compound, space group, method, result
rhombohedral Mg₂FeNbO₆, R3, r²SCAN+U, elastic constant (C15) 1.5 GPa
monoclinic AgV₂S₄, C2/m, r2SCAN meta-GGA, elastic constant (C44) 45.4 GPa; elastic constant (C55) 26.7 GPa; elastic constant (C66) 6.0 GPa; elastic constant (C15) -0.6 GPa; elastic constant (C25) 0.3 GPa; elastic constant (C35) -19.2 GPa
monoclinic C₁₄H₁₂CoF₂O₆, P2₁/c, r²SCAN+rVV10, elastic constant (C46) 3.3 GPa
monoclinic manganous phosphate, P2₁/c, r²SCAN+U, elastic constant (C11) 143 GPa; elastic constant (C12) 57.4 GPa; elastic constant (C13) 89.7 GPa; elastic constant (C22) 165 GPa; elastic constant (C23) 47.9 GPa; elastic constant (C33) 121 GPa
monoclinic MgPtF₆, C2/m, r²SCAN+rVV10, elastic constant (C44) 12.1 GPa; elastic constant (C55) 88.5 GPa; elastic constant (C66) 11.7 GPa; elastic constant (C15) -36.6 GPa; elastic constant (C25) 7.2 GPa; elastic constant (C35) -8.5 GPa
Li4OsH6, R-3c, r2SCAN meta-GGA, elastic constant (C11) 65.5 GPa; elastic constant (C12) 4.5 GPa; elastic constant (C13) -11.5 GPa; elastic constant (C33) 74.1 GPa; elastic constant (C44) 14.1 GPa; elastic constant (C14) -4.9 GPa
orthorhombic Ta₃Ru₄Cu, Pmmm, r2SCAN meta-GGA, elastic constant (C44) 84.4 GPa; elastic constant (C55) 129 GPa; elastic constant (C66) 129 GPa
HoCu4Al8, I4/mmm, r2SCAN meta-GGA, elastic constant (C11) 210 GPa; elastic constant (C12) 73.0 GPa; elastic constant (C13) 62.6 GPa; elastic constant (C33) 219 GPa; elastic constant (C44) 68.5 GPa; elastic constant (C66) 83.0 GPa
monoclinic Pd₅Sb, C2/m, r2SCAN meta-GGA, elastic constant (C44) 60.0 GPa; elastic constant (C55) 37.3 GPa; elastic constant (C66) 55.5 GPa; elastic constant (C15) 27.4 GPa; elastic constant (C25) 6.0 GPa; elastic constant (C35) -27.7 GPa
orthorhombic Zr₄CoGa₃, Pmm2, r2SCAN meta-GGA, elastic constant (C11) 153 GPa; elastic constant (C12) 123 GPa; elastic constant (C13) 73.3 GPa; elastic constant (C22) 178 GPa; elastic constant (C23) 64.5 GPa; elastic constant (C33) 245 GPa
tetragonal MgIr₄Ge₆, I4̄2m, r2SCAN meta-GGA, elastic constant (C11) 289 GPa; elastic constant (C12) 99.6 GPa; elastic constant (C13) 104 GPa; elastic constant (C33) 299 GPa; elastic constant (C44) 84.8 GPa; elastic constant (C66) 44.2 GPa
orthorhombic La₃GaSe₂, Immm, r²SCAN+rVV10, elastic constant (C11) 103 GPa; elastic constant (C12) 18.4 GPa; elastic constant (C13) 69.5 GPa; elastic constant (C22) 159 GPa; elastic constant (C23) 18.7 GPa; elastic constant (C33) 110 GPa